First-principles data

Al3 Ni2 (P-3m1, #164), manganese diffusion by exchange with a vacancy, on the Al sublattice, in a pair with one Al vacancy by PBEsol on r2SCAN geometries (remark: the same calculation in r2SCAN missed its lab check; an upper bound) → activation energy of diffusion at a fixed vacancy concentration 0.67 eV
w-aluminum nitride, scandium-on-aluminum substitution paired with the aluminum vacancy, total magnetic moment 2 μB for q = -1 and 1 μB for q = -2 by DD-r2SCAN (remark: such values missed their lab check) → Eem for electron capture at q = -1 (vertical, if radiative) 2.84 eV, vertical electron photoionization energy of the defect in charge state -2 4.51 eV, vertical optical emission energy, defect to valence band, charge -2 before capture 2.14 eV, vertical hole photoionization energy of the defect in charge state -1 3.81 eV